aqueous [Ru(C3H3O4)(H2O)4]²⁺, octahedral, doublet, ligand bound by 2 carboxyl O, protonated at carboxyl O; ligand, in any protonation state: malonate; B3LYP-D4/C-PCM with no outer waters; shortest bond length from Ru to the ligand's carboxyl O: 1.968 Å; longest bond length from Ru to the ligand's carboxyl O: 2.054 Å; shortest bond length from Ru to water: 2.037 Å; longest bond length from Ru to water: 2.097 Å